Calculated properties

BeHg3S4 in P-43m, no. 215 / PBE (remark: doubtful: it includes the strain energy of another functional's geometry) / energy of mixing from HgS and BeS in the F-43m structure 40.82 meV/atom